First-principles data

HSE06 gives the Pt_Si-O_i complex in Si (charge +1, spin 1/2, about Cs symmetry, nucleus: Si with 4 Si at 2.35 to 2.37 Å, 4.01 Å from the atom with the most spin, mean of 2 alike) (remark: probably depends on the cell's size) an atomic spin population (Voronoi partitioning) of 0.031 electrons, a l = 0 projected spin population in the atom's PAW sphere of 0.002 electrons, an integrated p spin density inside the atomic PAW sphere of 0.012 electrons and a d-orbital spin population in the atom's PAW sphere of 0.002 electrons.